DFT results

We ran GGA-PBEsol on the band of the Si-O stretch of OH bonded to Si (mixed with the motion of the slab's own bonds; one mode per cell) at the reacting site after the step O-H* + RuCp2 → O-Ru(C5H5)* + CpH on α-cristobalite SiO2(101) with 4.9 single silanols per nm² (1.6 nm² cell) (remark: not checked against measurements; the product may have lower forms; rough, from few k-points) and found that its infrared intensity per cell, sum of the two in-plane polarizations is 230 km/mol.
We ran GGA-PBEsol on the band of the Si-H stretch of SiH bonded to Cl and two Si (one mode per cell) at the reacting site before the step Cl* + H* → HCl(g) (with both atoms from the first of two neighbouring top atoms that aren't dimerised (SiH-Cl and GeH-H); each site atom also has an outer H) on otherwise H-terminated Si(001)-2×1 (A_cell = 2.4 nm²) (remark: not checked against measurements) and found that its surface-normal component of the infrared intensity per cell is 0.0 km/mol.